DFT results

At the r2SCANh level, BaCu2Te2 (space group Pnma) shows a volume of 26.0 A^3/atom.

At the r2SCAN+rVV10 level, Ga2GeO5 (space group Pnnm) shows a volume of 12.2 A^3/atom.

At the HSE06 level, stannite SnMgCu2S4 shows a volume of 20.9 A^3/atom.

At the r2SCAN+rVV10 level, CoAs2O6 (space group P-31m) shows a volume of 9.8 A^3/atom.

According to r2SCAN, Hg3Ca4Sb (space group Im-3m) has a volume of 27.1 A^3/atom.

According to r2SCAN, Zn3Ni4Zr2 (space group C2/m) has a volume of 13.8 A^3/atom.

At the r2SCAN level, Sn2CdBeP4 (space group I-4) shows a volume of 22.6 A^3/atom.

At the r2SCAN level, Pd8Fe3 (space group I4/mmm) shows a volume of 14.3 A^3/atom.